When hexagonal VCrCo6 in No. 187 is calculated with r2SCAN, the saturation magnetization is 0.46 T and the spin polarization ratio at the Fermi level is -64 %. We ran r²SCAN+rVV10 on monoclinic Ba2SrSn2As4 in No. 12 and found that its real permittivity ε′ at 633 nm is 10 and its imaginary part of the dielectric function at 633 nm is 10. We ran r2SCAN on orthorhombic CeBeSc2N4 in No. 63 and found that its effective hole mass along the crystallographic c axis is 0.26 m_0, its hole mass along the b-axis is 0.80 m_0 and its hole mass along the a-axis is 0.90 m_0. We ran r²SCAN+rVV10 shifted to the HSE06 gap on orthorhombic Fr2Rh3Se4 in No. 69 and found that its n(0) is 2.78, its high-frequency dielectric constant is 7.73, its refractive index at 589 nm is 3.51, its birefringence in the long-wavelength limit is 0.324, its birefringence at a wavelength of 589 nm is 1.109 and its E_onset (direct absorption, α = 1/μm) is 1.72 eV. When orthorhombic potassium metaaluminate in No. 61 is calculated with r2SCAN, the conduction-band effective mass along a is 0.44 m_0, the m_e* along b is 0.44 m_0 and the electron effective mass m_e* along the c direction is 0.45 m_0. We ran r2SCAN on monoclinic LaRh3P2 in No. 12 and found that its single-crystal elastic constant C46 is 10.4 GPa. We ran r²SCAN+U+rVV10 on trigonal Li2MnBr6 in No. 162 and found that its volume is 25.1 Å³ per atom. When orthorhombic MoPd4Cu in No. 47 is calculated with r2SCAN, the Mo 4d orbital occupancy per atom is 5.1, the occupied Mo 4d band center relative to the Fermi level is -2.89 eV, the Pd 4d orbital occupancy per atom is 9.3, the occupied Pd 4d band center relative to the Fermi level is -3.14 eV, the Cu 3d orbital occupancy per atom is 9.8 and the occupied Cu 3d band center relative to the Fermi level is -2.24 eV. We ran r2SCAN on the 193Ir nuclear gamma resonance (NGR) spectrum of trigonal BaRuIrO6 in No. 149 and found that its isomer shift at Ir nuclei with respect to a metallic Ir absorber is -0.06 mm/s. We ran r2SCAN on monoclinic Y2Fe2Al2C in No. 12 and found that its Y 4d contribution to N(E_F) in states per eV per Y atom is 0.46, its Fe 3d contribution to N(E_F) in states per eV per Fe atom is 0.52, its Al 3p contribution to N(E_F) in states per eV per Al atom is 0.29 and its C 2p contribution to N(E_F) in states per eV per C atom is 0.12. We ran r2SCAN on Ga2GeS in I-42d and found that its d_NN(Ga–Ge) is 2.41 Å and its d_NN(Ga–S) is 2.45 Å. When monoclinic Ba2In2Bi2As in No. 12 is calculated with r²SCAN+rVV10, the magnitude of the In quadrupole coupling constant is 59.7 MHz, the highest In NQR frequency is 9.88 MHz, the Bi-site V_zz is -83.5 ×10²¹ V/m², the Bi quadrupolar asymmetry parameter η_Q is 0.17, the magnitude of the Bi quadrupole coupling constant is 852 MHz and the highest Bi NQR frequency is 142 MHz. We ran r2SCAN on monoclinic MgAg2Ga2 in No. 12 and found that its Mg-site V_zz is -0.63 ×10²¹ V/m², its Mg quadrupolar asymmetry parameter η_Q is 0.07, its magnitude of the Mg quadrupole coupling constant is 3.03 MHz, its highest Mg NQR frequency is 0.908 MHz, its Ag-site V_zz is -3.70 ×10²¹ V/m² and its Ag quadrupolar asymmetry parameter η_Q is 0.05. When AgPdCl3 in C2/m is calculated with r²SCAN with spin–orbit coupling, the magnitude of the valence-band spin splitting is 0.00 meV, the valence-band spin-splitting coefficient α is 0.00 eV Å, the conduction band spin-splitting energy is 0.00 meV and the coefficient α of the linear-in-k spin splitting in the conduction band is 0.00 eV Å. We ran r2SCAN on rhombohedral Fe6CoRu in No. 166 and found that its Fe 3d contribution to N(E_F) in states per eV per Fe atom is 0.41, its Co 3d contribution to N(E_F) in states per eV per Co atom is 0.23 and its Ru 4d contribution to N(E_F) in states per eV per Ru atom is 0.62. When Rb2MnI6 in Fm-3m is calculated with r²SCAN+U+rVV10, the CIELAB lightness L* is 33, the a* (CIELAB colour) is -4, the color parameter b* is -10 and the C* value in CIELAB color space is 11. We ran r2SCAN on tetragonal Ta2CoB2 in No. 127 and found that its DOS(E_F) (with SOC) is 0.30 per eV per atom and its atomization energy per atom with SOC is 7.11 eV per atom. We ran r2SCAN on triclinic KMnTiSe3 in No. 2 and found that its d_NN(Mn–Se) is 2.42 Å, its d_NN(Ti–Se) is 2.59 Å and its d_NN(K–Se) is 3.28 Å. We ran r2SCAN on monoclinic strontium tellurite in No. 14 and found that its electron density-of-states effective mass is 2.2 m_0, its effective conduction band density of states (300 K) is 8e+19 cm^-3, its spacing of the two lowest CBs is 0.18 eV, its valence-band hole effective mass is 5.1 m_0, its m_dh* is 9.1 m_0 and its effective density of states in the valence band at 300 K is 6.9e+20 cm^-3. When rhombohedral Y4Ag2AuGa in No. 166 is calculated with r2SCAN, the Y 4d orbital occupancy per atom is 2.1, the occupied Y 4d band center relative to the Fermi level is -2.18 eV, the Ag 4d orbital occupancy per atom is 9.7, the occupied Ag 4d band center relative to the Fermi level is -5.29 eV, the Au 5d orbital occupancy per atom is 9.5 and the occupied Au 5d band center relative to the Fermi level is -5.05 eV. We ran r2SCAN on monoclinic CsLi2(OH)3 in No. 11 and found that its electron density-of-states effective mass is 0.52 m_0, its effective conduction band density of states (300 K) is 9.3e+18 cm^-3, its spacing of the two lowest CBs is 0.72 eV, its valence-band hole effective mass is 6.7 m_0, its m_dh* is 8.2 m_0 and its effective density of states in the valence band at 300 K is 5.9e+20 cm^-3. When Ti2MnAl in P4/mmm is calculated with r2SCAN, the d_NN(Ti–Mn) is 2.57 Å and the d_NN(Ti–Al) is 2.75 Å. We ran r²SCAN+rVV10 on NaTlGeCl4 in P21/m and found that its Cl 3p orbital occupancy per atom is 5.5 and its centre of gravity of the occupied Cl 3p states with respect to the top of the valence band is -2.06 eV. When monoclinic YGeF7 in No. 14 is calculated with r2SCAN, the electron density-of-states effective mass is 0.84 m_0, the effective conduction band density of states (300 K) is 1.9e+19 cm^-3, the spacing of the two lowest CBs is 0.54 eV, the valence-band hole effective mass is 25 m_0, the m_dh* is 18 m_0 and the effective density of states in the valence band at 300 K is 1.9e+21 cm^-3. We ran r²SCAN+U on K2Li2NpO4 in C2/m and found that its volume is 14.4 Å³ per atom. We ran r2SCAN on Fe3Co2 in I4/mmm and found that its unscreened intraband plasma energy is 6.82 eV, its lowest bare plasma energy over all polarisations is 6.64 eV, its energy of the lowest plasmon mode is 6.87 eV, its −Re(ε)/Im(ε) at a wavelength of 633 nm is 0.12, its solar absorptance of an opaque sample is 38 % and its daylight transmission at 10 nm thickness is 26 %. We ran r2SCAN on tetragonal SrAg2S2 in No. 141 and found that its energy spacing of the two uppermost valence bands is 0.00 eV. We ran HSE06 on Na2Mn2OSe2 in I4/mmm and found that its calculated E_gap is 2.42 eV. When triclinic Ra2CuV2F12 in No. 1 is calculated with r²SCAN+U, the d_NN(Cu–F) is 1.86 Å, the d_NN(V–F) is 1.88 Å and the d_NN(Ra–F) is 2.79 Å. When La7MnCl12 in R-3 is calculated with r²SCAN+rVV10, the electron density-of-states effective mass is 6.9 m_0, the effective conduction band density of states (300 K) is 4.5e+20 cm^-3, the CB1–CB2 separation within the CBM spin channel is 0.09 eV, the valence-band hole effective mass is 13 m_0, the m_dh* is 7.0 m_0 and the effective density of states in the valence band at 300 K is 4.7e+20 cm^-3. When tetragonal Ba2GaAl7 in No. 115 is calculated with r2SCAN, the volume is 23.5 Å³ per atom. We ran r2SCAN on tetragonal MgVNi14 in No. 123 and found that its plasma frequency ω_p is 3.35 eV, its Fermi-surface rms average of v_F is 2.25 ×10⁵ m/s, its product of electrical resistivity ρ and carrier mean free path λ is 13.5 ×10⁻¹⁶ Ω m², its lowest free-carrier plasma energy is 2.71 eV, its plasma frequency along the direction where it is highest is 3.62 eV and its resistivity × MFP along the best axis is 12.6 ×10⁻¹⁶ Ω m².